DFT results

Within r2SCAN+SOC, holes in Sn2MgO3 in Pnma is found to have a Seebeck coefficient at 600 K (doping 1e+18 per cm³) of 577 μV/K, a Seebeck coefficient at 600 K (doping 1e+19 per cm³) of 379 μV/K, a Seebeck coefficient at 600 K (doping 1e+20 per cm³) of 187 μV/K and a Seebeck coefficient at 600 K (doping 1e+21 per cm³) of 45 μV/K.
Within HSE06+SOC, CB electrons in ZnAg2Ba2O2Se2 in Cmce is found to have a Seebeck coefficient at 600 K (doping 1e+18 per cm³) of -413 μV/K, a Seebeck coefficient at 600 K (doping 1e+19 per cm³) of -222 μV/K and a Seebeck coefficient at 600 K (doping 1e+20 per cm³) of -76 μV/K.
Within HSE06, holes in TlSmSe2 in R-3m is found to have a Seebeck coefficient at 600 K (doping 1e+18 per cm³) of 418 μV/K, a Seebeck coefficient at 600 K (doping 1e+19 per cm³) of 227 μV/K and a Seebeck coefficient at 600 K (doping 1e+20 per cm³) of 82 μV/K.
CB electrons in AuLaBaSe2S in Cmcm was studied in HSE06+SOC, where its Seebeck coefficient at 600 K (doping 1e+18 per cm³) equals -565 μV/K, its Seebeck coefficient at 600 K (doping 1e+19 per cm³) equals -369 μV/K, its Seebeck coefficient at 600 K (doping 1e+20 per cm³) equals -188 μV/K and its Seebeck coefficient at 600 K (doping 1e+21 per cm³) equals -60 μV/K.
Holes in Ba2CaB2O6 in C2/m was studied in HSE06+SOC, where its Seebeck coefficient at 600 K (doping 1e+18 per cm³) equals 783 μV/K, its Seebeck coefficient at 600 K (doping 1e+19 per cm³) equals 585 μV/K, its Seebeck coefficient at 600 K (doping 1e+20 per cm³) equals 388 μV/K and its Seebeck coefficient at 600 K (doping 1e+21 per cm³) equals 197 μV/K.
Holes in SrZnSe2O8 in R-3 was studied in r2SCAN+SOC (remark: The holes are so heavy that they may hop rather than move in bands, which the calculation assumes), where its Seebeck coefficient at 600 K (doping 1e+18 per cm³) equals 868 μV/K, its Seebeck coefficient at 600 K (doping 1e+19 per cm³) equals 670 μV/K, its Seebeck coefficient at 600 K (doping 1e+20 per cm³) equals 471 μV/K and its Seebeck coefficient at 600 K (doping 1e+21 per cm³) equals 273 μV/K.
CB electrons in TiHf3O8 in P-1 was studied in r2SCAN+SOC (remark: The electrons are so heavy that they may hop rather than move in bands, which the calculation assumes), where its Seebeck coefficient at 600 K (doping 1e+18 per cm³) equals -814 μV/K, its Seebeck coefficient at 600 K (doping 1e+19 per cm³) equals -616 μV/K, its Seebeck coefficient at 600 K (doping 1e+20 per cm³) equals -417 μV/K and its Seebeck coefficient at 600 K (doping 1e+21 per cm³) equals -217 μV/K.
Within HSE06+SOC, holes in ZnZrS3O12 in R3c (remark: The holes are so heavy that they may hop rather than move in bands, which the calculation assumes) is found to have a Seebeck coefficient at 600 K (doping 1e+18 per cm³) of 822 μV/K, a Seebeck coefficient at 600 K (doping 1e+19 per cm³) of 623 μV/K, a Seebeck coefficient at 600 K (doping 1e+20 per cm³) of 424 μV/K and a Seebeck coefficient at 600 K (doping 1e+21 per cm³) of 224 μV/K.
Holes in MgMoO4·H2O in P-1 was studied in r2SCAN+SOC (remark: The holes are so heavy that they may hop rather than move in bands, which the calculation assumes), where its Seebeck coefficient at 600 K (doping 1e+18 per cm³) equals 850 μV/K, its Seebeck coefficient at 600 K (doping 1e+19 per cm³) equals 651 μV/K, its Seebeck coefficient at 600 K (doping 1e+20 per cm³) equals 453 μV/K and its Seebeck coefficient at 600 K (doping 1e+21 per cm³) equals 255 μV/K.
Within HSE06+SOC, CB electrons in anti-Ruddlesden-Popper Ca4P2O is found to have a Seebeck coefficient at 600 K (doping 1e+18 per cm³) of -459 μV/K, a Seebeck coefficient at 600 K (doping 1e+19 per cm³) of -265 μV/K and a Seebeck coefficient at 600 K (doping 1e+20 per cm³) of -103 μV/K.
Within r2SCAN+SOC, electrons in NaHgPO4 in Cmcm is found to have a Seebeck coefficient at 600 K (doping 1e+18 per cm³) of -479 μV/K, a Seebeck coefficient at 600 K (doping 1e+19 per cm³) of -284 μV/K and a Seebeck coefficient at 600 K (doping 1e+20 per cm³) of -114 μV/K.
Holes in delafossite AlAgO2 in R-3m was studied in HSE06+SOC, where its Seebeck coefficient at 600 K (doping 1e+18 per cm³) equals 817 μV/K, its Seebeck coefficient at 600 K (doping 1e+19 per cm³) equals 619 μV/K, its Seebeck coefficient at 600 K (doping 1e+20 per cm³) equals 421 μV/K and its Seebeck coefficient at 600 K (doping 1e+21 per cm³) equals 223 μV/K.
Within r2SCAN+SOC, holes in Ge3Se2S in C2/m (remark: The undoped crystal's own electrons and holes change the coefficient by 10 μV/K or more up to 10¹⁸ per cm³ at 300 K, up to 10¹⁹ at 600 K and up to 10¹⁹ at 900 K, and the second set's often at heavier doping and lower temperature too. Those values hang on the gap, and on giving electrons and holes the same relaxation time. r2SCAN can close a real gap. HSE06 gives these bands a gap of 0.15 eV) is found to have a Seebeck coefficient at 600 K (doping 1e+18 per cm³) of 62 μV/K, a Seebeck coefficient at 600 K (doping 1e+19 per cm³) of 118 μV/K and a Seebeck coefficient at 600 K (doping 1e+20 per cm³) of 83 μV/K.
Within r2SCAN+SOC, holes in HgC4N2H4Cl2 in C2/m is found to have a Seebeck coefficient at 600 K (doping 1e+18 per cm³) of 741 μV/K, a Seebeck coefficient at 600 K (doping 1e+19 per cm³) of 543 μV/K, a Seebeck coefficient at 600 K (doping 1e+20 per cm³) of 348 μV/K and a Seebeck coefficient at 600 K (doping 1e+21 per cm³) of 171 μV/K.
CB electrons in Sr(IO3)2·H2O in C2/c was studied in HSE06+SOC, where its Seebeck coefficient at 600 K (doping 1e+18 per cm³) equals -678 μV/K, its Seebeck coefficient at 600 K (doping 1e+19 per cm³) equals -480 μV/K, its Seebeck coefficient at 600 K (doping 1e+20 per cm³) equals -286 μV/K and its Seebeck coefficient at 600 K (doping 1e+21 per cm³) equals -109 μV/K.
CB electrons in K2Si4O9 wadeite was studied in HSE06+SOC, where its Seebeck coefficient at 600 K (doping 1e+18 per cm³) equals -483 μV/K, its Seebeck coefficient at 600 K (doping 1e+19 per cm³) equals -287 μV/K and its Seebeck coefficient at 600 K (doping 1e+20 per cm³) equals -116 μV/K.
Within r2SCAN+SOC, holes in SiS in Cmc21 (remark: The undoped crystal's own electrons and holes change the coefficient by 10 μV/K or more up to 10¹⁹ per cm³ at 600 K and up to 10¹⁹ at 900 K, and the second set's often at heavier doping and lower temperature too. Those values, of which some even have their sign reversed, hang on the gap, and on giving electrons and holes the same relaxation time. r2SCAN usually makes a gap too narrow. HSE06 gives these bands a gap of 0.83 eV) is found to have a Seebeck coefficient at 600 K (doping 1e+18 per cm³) of 57 μV/K, a Seebeck coefficient at 600 K (doping 1e+19 per cm³) of 325 μV/K, a Seebeck coefficient at 600 K (doping 1e+20 per cm³) of 169 μV/K and a Seebeck coefficient at 600 K (doping 1e+21 per cm³) of 49 μV/K.
CB electrons in Ga3InO6 in Cm was studied in HSE06+SOC, where its Seebeck coefficient at 600 K (doping 1e+18 per cm³) equals -414 μV/K, its Seebeck coefficient at 600 K (doping 1e+19 per cm³) equals -222 μV/K and its Seebeck coefficient at 600 K (doping 1e+20 per cm³) equals -74 μV/K.
Within HSE06+SOC, holes in In2BP3O12 in P63/m (remark: The holes are so heavy that they may hop rather than move in bands, which the calculation assumes) is found to have a Seebeck coefficient at 600 K (doping 1e+18 per cm³) of 831 μV/K, a Seebeck coefficient at 600 K (doping 1e+19 per cm³) of 633 μV/K, a Seebeck coefficient at 600 K (doping 1e+20 per cm³) of 435 μV/K and a Seebeck coefficient at 600 K (doping 1e+21 per cm³) of 238 μV/K.
CB electrons in In2Zn5Ba3O11 in F-43m was studied in HSE06+SOC, where its Seebeck coefficient at 600 K (doping 1e+18 per cm³) equals -426 μV/K, its Seebeck coefficient at 600 K (doping 1e+19 per cm³) equals -233 μV/K and its Seebeck coefficient at 600 K (doping 1e+20 per cm³) equals -81 μV/K.
Within r2SCAN+SOC, CB electrons in KAsOF4 in P21/c is found to have a Seebeck coefficient at 600 K (doping 1e+18 per cm³) of -561 μV/K, a Seebeck coefficient at 600 K (doping 1e+19 per cm³) of -364 μV/K, a Seebeck coefficient at 600 K (doping 1e+20 per cm³) of -177 μV/K and a Seebeck coefficient at 600 K (doping 1e+21 per cm³) of -47 μV/K.
Within r2SCAN+SOC, holes in half-Heusler BiPdNd (remark: The undoped crystal's own electrons and holes change the coefficient by 10 μV/K or more up to 10¹⁹ per cm³ at 300 K, up to 10¹⁹ at 600 K and up to 10²⁰ at 900 K, and the second set's often at heavier doping and lower temperature too. Those values, of which some even have their sign reversed, hang on the gap, and on giving electrons and holes the same relaxation time. In the DFT code and without spin-orbit coupling, HSE06 gives these bands a gap of 0.35 eV) is found to have a Seebeck coefficient at 600 K (doping 1e+18 per cm³) of 2 μV/K, a Seebeck coefficient at 600 K (doping 1e+19 per cm³) of 50 μV/K and a Seebeck coefficient at 600 K (doping 1e+20 per cm³) of 114 μV/K.
Within HSE06+SOC, CB electrons in YPSe2S2 in P-1 is found to have a Seebeck coefficient at 600 K (doping 1e+18 per cm³) of -637 μV/K, a Seebeck coefficient at 600 K (doping 1e+19 per cm³) of -439 μV/K, a Seebeck coefficient at 600 K (doping 1e+20 per cm³) of -246 μV/K and a Seebeck coefficient at 600 K (doping 1e+21 per cm³) of -83 μV/K.
Holes in pyrargyrite (Ag3SbS3) was studied in HSE06+SOC, where its Seebeck coefficient at 600 K (doping 1e+18 per cm³) equals 498 μV/K, its Seebeck coefficient at 600 K (doping 1e+19 per cm³) equals 303 μV/K and its Seebeck coefficient at 600 K (doping 1e+20 per cm³) equals 129 μV/K.